Simulation summary

tetragonal AlF3 (#129), absolute temperature 600 K
functional: DFT (r2SCAN)
phonon frequency at which cumulative κ_lat reaches 50% of the total: 103 cm⁻¹
phonon frequency at which cumulative κ_lat reaches 90% of the total: 442 cm⁻¹

tetragonal Ca2SeS (#123), absolute temperature 600 K
functional: DFT (r2SCAN)
phonon frequency at which cumulative κ_lat reaches 50% of the total: 76 cm⁻¹
phonon frequency at which cumulative κ_lat reaches 90% of the total: 155 cm⁻¹

monoclinic MnV3O8 (#8), absolute temperature 600 K
functional: r2SCAN+U
phonon frequency at which cumulative κ_lat reaches 50% of the total: 68 cm⁻¹
phonon frequency at which cumulative κ_lat reaches 90% of the total: 290 cm⁻¹

trigonal Li3CeBi2 (#164), absolute temperature 300 K
functional: DFT (r2SCAN)
phonon frequency at which cumulative κ_lat reaches 50% of the total: 42 cm⁻¹
phonon frequency at which cumulative κ_lat reaches 90% of the total: 71 cm⁻¹

CsCl-type CsI (#221), absolute temperature 300 K
functional: r2SCAN+rVV10
phonon frequency at which cumulative κ_lat reaches 50% of the total: 40 cm⁻¹
phonon frequency at which cumulative κ_lat reaches 90% of the total: 60 cm⁻¹

tetragonal La2MgO2Se2 (#115), absolute temperature 600 K
functional: DFT (r2SCAN)
phonon frequency at which cumulative κ_lat reaches 50% of the total: 73 cm⁻¹
phonon frequency at which cumulative κ_lat reaches 90% of the total: 345 cm⁻¹

rhombohedral ZnNiFe4O8 (#160), absolute temperature 600 K
functional: r2SCAN+U
phonon frequency at which cumulative κ_lat reaches 50% of the total: 71 cm⁻¹
phonon frequency at which cumulative κ_lat reaches 90% of the total: 274 cm⁻¹

trigonal SrAlSiH (#156), absolute temperature 300 K
functional: DFT (r2SCAN)
phonon frequency at which cumulative κ_lat reaches 50% of the total: 79 cm⁻¹
phonon frequency at which cumulative κ_lat reaches 90% of the total: 212 cm⁻¹

cubic RbNiF3, absolute temperature 300 K
functional: r2SCAN+U
phonon frequency at which cumulative κ_lat reaches 50% of the total: 78 cm⁻¹
phonon frequency at which cumulative κ_lat reaches 90% of the total: 226 cm⁻¹

rhombohedral Ag3NSeO3 (#161), absolute temperature 300 K
functional: DFT (r2SCAN)
phonon frequency at which cumulative κ_lat reaches 50% of the total: 35 cm⁻¹
phonon frequency at which cumulative κ_lat reaches 90% of the total: 206 cm⁻¹

Ruddlesden-Popper Ba2ZrO4, absolute temperature 300 K
functional: DFT (r2SCAN)
phonon frequency at which cumulative κ_lat reaches 50% of the total: 71 cm⁻¹
phonon frequency at which cumulative κ_lat reaches 90% of the total: 312 cm⁻¹

rhombohedral SrSn4Se8 (#166), absolute temperature 300 K
functional: r2SCAN+rVV10
phonon frequency at which cumulative κ_lat reaches 50% of the total: 30 cm⁻¹
phonon frequency at which cumulative κ_lat reaches 90% of the total: 103 cm⁻¹

monoclinic La2InGaO6 (#14), absolute temperature 600 K
functional: DFT (r2SCAN)
phonon frequency at which cumulative κ_lat reaches 50% of the total: 57 cm⁻¹
phonon frequency at which cumulative κ_lat reaches 90% of the total: 228 cm⁻¹

tetragonal CaHI (#129), absolute temperature 600 K
functional: r2SCAN+rVV10
phonon frequency at which cumulative κ_lat reaches 50% of the total: 43 cm⁻¹
phonon frequency at which cumulative κ_lat reaches 90% of the total: 122 cm⁻¹

orthorhombic Ba2LuInSe5 (#36), absolute temperature 300 K
functional: r2SCAN+rVV10
phonon frequency at which cumulative κ_lat reaches 50% of the total: 34 cm⁻¹
phonon frequency at which cumulative κ_lat reaches 90% of the total: 89 cm⁻¹

trigonal RuIrF6 (#149), absolute temperature 600 K
functional: DFT (r2SCAN)
phonon frequency at which cumulative κ_lat reaches 50% of the total: 62 cm⁻¹
phonon frequency at which cumulative κ_lat reaches 90% of the total: 120 cm⁻¹